Within PBEsol on r2SCAN+rVV10 geometries, rock-salt MgO with 2 Be for Mg in 16 formula units (one quasi-random cell, (111) film at -1% biaxial strain, space group P1, pseudocubic axes a ≤ b ≤ c) (remark: not checked against measurements) is found to have an average Born effective charge of Be along the a axis of 1.95 e, an average Z*$_{bb}$(Be) of 1.96 e, a mean Z*$_{cc}$(Be) of 2.01 e, an average Born effective charge of Mg along the a axis of 1.96 e, an average Z*$_{bb}$(Mg) of 1.96 e and a mean Z*$_{cc}$(Mg) of 1.96 e.